Simulation summary

Within r2SCAN with spin–orbit coupling, orthorhombic RuAsP in Pmn21, #31 (remark: The undoped crystal's own electrons and holes change the coefficient by 10 μV/K or more up to 10¹⁹ per cm³ at 600 K and up to 10²⁰ at 900 K, and the second set's often at heavier doping and lower temperature too. Those values hang on the gap, and on giving electrons and holes the same relaxation time. r2SCAN usually makes a gap too narrow. HSE06 gives these bands a gap of 0.95 eV) is found to have an undoped Seebeck coefficient at 300 K of -78 uV/K, an undoped Seebeck coefficient at 600 K of -16 uV/K and an undoped Seebeck coefficient at 900 K of -11 uV/K.
Free holes in monoclinic NaZnZr2F11 in C2/m, #12 was studied in HSE06 with spin–orbit coupling, where its Seebeck coefficient S at T = 900 K and doping concentration 1e+18 cm⁻³ equals 803 uV/K, its Seebeck coefficient S at T = 900 K and doping concentration 1e+19 cm⁻³ equals 604 uV/K, its Seebeck coefficient S at T = 900 K and doping concentration 1e+20 cm⁻³ equals 406 uV/K and its Seebeck coefficient S at T = 900 K and doping concentration 1e+21 cm⁻³ equals 208 uV/K.
Within r2SCAN+rVV10 and r2SCAN, As2P in Cm (remark: signs depend on the cell's orientation) is found to have a piezoelectric strain coefficient d31 of 1.5 pC/N, a piezoelectric strain coefficient d32 of -2.0 pC/N, a piezoelectric strain coefficient d33 of 3.2 pC/N and a piezoelectric strain coefficient d35 of -3.0 pC/N.
Within r2SCAN, orthorhombic BaY2GeN4 in Cmcm, #63 is found to have a mean onsite force constant of the barium atoms of 102 N/m, a mean onsite force constant of the yttrium atoms of 206 N/m, a mean onsite force constant of the germanium atoms of 372 N/m and a mean onsite force constant of the nitrogen atoms of 177 N/m.